{"formula": "MoZn7", "sg": "Fm-3m", "xc": "r2SCAN", "density [g/cm³]": 8.04, "energy above competing phases [meV/atom]": 23, "cohesive energy [eV/atom]": 2.01, "states at Fermi level [per eV per atom]": 0.27}
{"formula": "SrGd2O4", "sg": "Pnma", "xc": "r2SCAN", "density [g/cm³]": 7.31, "energy above competing phases [meV/atom]": -1, "cohesive energy [eV/atom]": 6.54}
{"formula": "Mg4TeSe2S", "sg": "P-4m2", "xc": "r2SCAN", "density [g/cm³]": 3.19, "energy above competing phases [meV/atom]": 33, "cohesive energy [eV/atom]": 3.53}
{"formula": "MgB2C2", "sg": "Pnnm", "xc": "r2SCAN", "density [g/cm³]": 2.53, "energy above competing phases [meV/atom]": -113, "cohesive energy [eV/atom]": 6.09}
{"formula": "CuZn3InS5", "sg": "P1", "xc": "r2SCAN", "density [g/cm³]": 4.39, "energy above competing phases [meV/atom]": 11, "cohesive energy [eV/atom]": 3.38}
{"formula": "B2 CoAl", "sg": "Pm-3m", "xc": "r2SCAN", "density [g/cm³]": 6.27, "cohesive energy [eV/atom]": 4.70, "states at Fermi level [per eV per atom]": 0.182, "measured": "density = 6.1 g/cm³"}
{"formula": "PtIn2", "sg": "Fm-3m", "xc": "revTPSS", "density [g/cm³]": 10.96, "states at Fermi level [per eV per atom]": 0.37, "measured": "density = 10.94 g/cm³ (damiaoite)"}
{"formula": "perovskite KMgH3", "xc": "r2SCAN", "density [g/cm³]": 1.73, "energy above competing phases [meV/atom]": -17, "cohesive energy [eV/atom]": 2.27}